We ran r2SCAN+rVV10 on RbKSiTe₂S [No. 12] and found that its mean Rb Bader volume is 30.7 Å3, its mean K Bader volume is 23.2 Å3, its mean Si Bader volume is 11.7 Å3, its mean Te Bader volume is 54.9 Å3 and its mean S Bader volume is 37.0 Å3.

We ran r2SCAN+rVV10 on K₂BiInS₄ [No. 10] and found that its mean K Bader volume is 20.8 Å3, its mean Bi Bader volume is 21.7 Å3, its mean In Bader volume is 15.9 Å3 and its mean S Bader volume is 30.8 Å3.

When Cs₃ScSb₂ [No. 72] is calculated with r2SCAN+rVV10, the mean Cs Bader volume is 43.4 Å3, the mean Sc Bader volume is 14.3 Å3 and the mean Sb Bader volume is 62.4 Å3.

We ran r2SCAN+rVV10 on Y₇AuSe₅ [No. 63] and found that its mean Y Bader volume is 17.7 Å3, its mean Au Bader volume is 42.6 Å3 and its mean Se Bader volume is 31.1 Å3.